HISS gives a (11-20) film of MgHgI2 (about 8 Å thick (on the ordered crystal's own axes)) an ionization energy of 5.34 eV. HSE06+D3(BJ) predicts that a sheet of AuI (C2/m) (4 layers) has an ionization energy of 5.40 eV. DFT (r2SCAN) gives the (100) facet of tetragonal ordered Ga0.2Al0.8As (#119) (4.0 Å film) an ionization energy of 5.85 eV. DFT (r2SCAN) gives the (001) facet of orthorhombic CaPtH4 (#71) (10.2 Å film) an ionization energy of 6.34 eV. HSEsol predicts that a two-dimensional crystal of monoclinic Pd2GeO6 (#12) (2 layers) has an ionization energy of 9.35 eV. N12-SX gives the (010) surface of CdZn3S3Se (Cm) (7.8 Å film) an ionization energy of 6.60 eV. DFT-LDA predicts that a two-dimensional crystal of rhombohedral ScBr3 (#148) (2 layers) has an ionization energy of 7.53 eV. r2SCAN+rVV10 gives the (0001) facet of hexagonal CsMo3S3 (#176) (8.8 Å film) an ionization energy of 4.16 eV.